First-principles data

PET-OMat-S (machine-learned potential) gives Ga2Ag2Mg2Se3S3 (space group P1) a polycrystalline shear wave velocity of 2.042 km s⁻¹ and a Debye temperature (elastic) of 235.8 K. PBEsol gives HfZrTaCu (space group I4/mmm) a polycrystalline shear wave velocity of 1.808 km s⁻¹ and a Debye temperature (elastic) of 230.7 K. PBEsol gives Al6PAs5 (space group P-4m2) a polycrystalline shear wave velocity of 3.402 km s⁻¹ and a Debye temperature (elastic) of 399.7 K. PBEsol predicts that Zn2Cd2MgO5 (space group Imm2) has a polycrystalline shear wave velocity of 2.224 km s⁻¹ and a Debye temperature (elastic) of 315.4 K.